{"compound": "FeGe2Mn", "space_group": "P4/mmm", "system": "P4/mmm-type order, 33% pairs of dissimilar atoms", "method": "DFT (r2SCAN)", "density of states within about 0.4 eV of the Fermi energy [states/eV per atom]": 0.773, "spin polarization ratio near the Fermi energy [%]": -33.21, "largest single-site spin moment (m_max) [Bohr magnetons]": 2.690}
{"compound": "ZrTa3C2", "space_group": "C2/m", "system": "on the lattice of TiTa3C2", "method": "rev-vdW-DF2", "density of states within about 0.4 eV of the Fermi energy [states/eV per atom]": 0.480}